First-principles data

* Mg2Cd3ZnTe6 (space group P-4m2, #115): DFT-HSE06 calculated minimum direct energy gap 2.107 eV